First-principles data

When N on O's site with added F near the interface of amorphous SiO2 on amorphous InGaZnO4 (model 2) (3.5 Å into the amorphous InGaZnO4 from interface 1) is calculated with TASK (remark: one site in one model; the glass itself may hold the carrier; includes a wider rearrangement of the stack; an unsure charge correction; the same calculation in HSE06 missed its lab check), the thermodynamic charge-state transition energy (+4/+3) measured from the valence band top of amorphous InGaZnO4 is 0.55 eV.
When V_O–N complex near the a-Al2O3/a-InGaZnO4 interface (0.7 Å into the amorphous InGaZnO4 from interface 2) is calculated with TASK (remark: one site in one model; one charge is only metastable; the glass itself may hold the carrier; includes a wider rearrangement of the stack; an unsure charge correction; the same calculation in HSE06 missed its lab check), the thermodynamic charge-state transition energy (+2/+1) measured from the valence band top of amorphous InGaZnO4 is -0.70 eV.
We ran HSE06 on oxygen vacancy (V_O) close to the interface between amorphous HfO2 and amorphous InGaZnO4 (1.8 Å into the amorphous HfO2 from interface 2, at a site bonded to 3 Hf) (remark: one site in one model; one charge is only metastable; the defect moves or rebonds away from this site; the carrier is trapped on other atoms nearby; not converged with the cell's size; a lower structure may be missing; this method missed its lab check) and found that its thermodynamic charge-state transition energy (+2/0) measured from the valence band top of amorphous InGaZnO4 is 4.20 eV, its trap depth below the conduction band of amorphous InGaZnO4, +2/0 transition is -1.58 eV, its thermodynamic charge-state transition energy (+2/0) measured from the valence band top of amorphous HfO2 is 3.72 eV and its trap depth below the conduction band of amorphous HfO2, +2/0 transition is 1.84 eV.